Computed values

| Crystal | Case | Functional | Remark | Log10 of the rate constant of crossing the barrier in s⁻¹ (from the adsorbed state, 300 °C) | Log10 of the rate constant of crossing the barrier in s⁻¹ (from the adsorbed state, 400 °C) |
|---|---|---|---|---|---|
| α-cristobalite SiO2(101) with 4.9 single silanols per nm² | reaction O-SiH3* + Me2NNH2 → O-SiH2(NHNMe2)* + H2 (co-reactant's ligand exchange; following O-H* + SiH3(NiPr2) → O-SiH3* + HNiPr2; the grafted Si is bonded to one O of the surface), 1.63 nm² cell | transition-state theory on HSE06-D3(BJ)//r2SCAN+rVV10 with a CCSD(T) cluster correction | r2SCAN+rVV10 missed its lab check on barriers | -2.9 | -0.8 |